Simulation summary

Compound & Symmetry & Theory & Maximum absolute local orbital moment [Bohr magnetons] \\
\hline
cubic Y$_3$TiN (yttrium titanium nitride) & Pm-3m, #221 & r²SCAN+SOC & 0.026 \\